W3Re [Fm-3m] | r²SCAN | computed VBM–CBM gap: 0.00 eV; vs experiment: W3Re (A15, Pm-3n): band gap 0 eV (a metal, no gap)
Hg2CdTeS2 [Cmc21] | r2SCAN+rVV10 | mean atomic volume: 28.2 Å3/atom
Heusler Co2FeIn [Fm-3m] | r²SCAN | site magnetic moment (max.): 3.06 Bohr magnetons | μ_0M: 1.22 T | absolute spin polarisation at the Fermi level: 44 % | E(lowest non-FM order) − E(FM): 108 meV per magnetic atom
BaZn [Pm-3m] | r²SCAN | enthalpy of formation: -0.16 eV/atom
BaCaMgP2 (130) [Cmc21] | r2SCAN+rVV10 | surface energy: 0.87 J m⁻²
Ba2PI [R-3m], (10-14) surface | r²SCAN | surface energy: 0.32 J m⁻²
Li2BeSiO4 [Pc] | HSE06 | computed VBM–CBM gap: 8.11 eV
BaMgSi [P4/nmm] | r²SCAN | enthalpy of formation: -0.48 eV/atom
Ba2GaSbS5 [Pnma] | r2SCAN+rVV10 | magnetic moment: 0.00 μ_B/atom
MnMoO4 [C2/c] | r2SCAN+U | enthalpy of formation: -2.05 eV/atom; vs experiment: MnMoO4 (C2/m): formation enthalpy -284.8 kcal/mol (298 K, solution calorimetry)
NdFe6Ga6 [Immm], compare: mixture | LDA (remark: 4f moments left out) | maximum local magnetic moment (LDA): 1.72 Bohr magnetons
AlSb [F-43m] | r2SCAN+rVV10 | direction-averaged CLTE at room temperature (full QHA with r2SCAN): 4.4 ppm/°C | r²SCAN fraction of the positive part of CTE(300 K) compensated by modes with γ_i < 0: 29 %; vs experiment: linear thermal expansion coefficient 3.7 10⁻⁶/K (zincblende, 300 K)
Ti7Ni3 (105) [P4/mmm], NM calculation | r²SCAN | surface energy: 1.99 J m⁻²
MgSc6Si2Se14 [P3] | r²SCAN | magnetic moment: 0.00 μ_B/atom
Sc3SnB [Pm-3m] | r2SCAN+rVV10 | magnetic moment: 0.00 μ_B/atom
MgZrO3 [R-3] | HSE06 | computed direct band gap: 6.34 eV | D_calc: 4.70 g cm⁻³ | energy above the convex hull of competing phases: 65 meV atom⁻¹
Sb3O4F [P21/c] | r²SCAN | magnetic moment: 0.00 μ_B/atom
CaY2O [R-3m] | GGA-PBEsol | G-modulus: 20.7 GPa | E: 55 GPa
Zn3MnS4 (102) [I-42m] | r2SCAN+rVV10 | surface energy: 0.70 J m⁻²
V13Rh3 [Amm2] | r²SCAN | enthalpy of formation: -0.26 eV/atom
cubic CdTe (110) | r2SCAN+rVV10 | surface energy: 0.37 J m⁻²
BaTcO3 [Pm-3m] | r²SCAN | D_calc: 7.17 g cm⁻³ | energy above the convex hull of competing phases: -70 meV atom⁻¹ | atomization energy per atom: 5.78 eV/atom
Hf2Si [I4/mcm] | r²SCAN | magnetic moment: 0.00 μ_B/atom
LiCuGe [P-6m2] | r²SCAN | G-modulus: 38 GPa | E: 97 GPa
Mn3Co3Ga2 [R3m] | r2SCAN, Reuss's bound at 300 K | r2SCAN Reuss-averaged bulk modulus at room temperature: 135.6 GPa
Sr2NdSmMn4O12 [Cm] | PBEsol+DMFT at 600 K, paramagnetic (remark: 4f moments left out; 4f levels left out) | maximum DMFT instantaneous local moment √⟨m_z²⟩: 3.57 Bohr magnetons | largest PM-state long-lived site magnetic moment along one axis calculated with DMFT: 3.40 Bohr magnetons | DMFT spectral gap in the paramagnetic state: 0.0 eV
RaBiO2Cl [Cmcm] | r2SCAN+rVV10 | mean atomic volume: 22.8 Å3/atom
Sr6Ni [Cmcm] | GGA-PBEsol | G-modulus: 9 GPa | E: 21 GPa
Ni(NO3)2·2H2O [P21/c] | r2SCAN+U+rVV10 | enthalpy of formation: -0.81 eV/atom
LaNiIO6 [P312] | r²SCAN | bulk modulus B_0: 135 GPa
FeCo14Ga [Cmmm] | r²SCAN | magnetic moment: 1.82 μ_B/atom
Na4Mg(SCN)6 (10-11) [P-31c] | r²SCAN (remark: perhaps lowered by a distortion) | surface energy: 0.23 J m⁻²